DFT results

Sc at the Σ11 (332)[1-10] symmetric tilt grain boundary in bcc Mo, substituting on the most open Mo site, one solute atom per 0.93 nm² by r2SCAN (remark: this method missed its lab check) -> segregation energy from a substitutional site in bulk Mo (negative if bound) -0.55 eV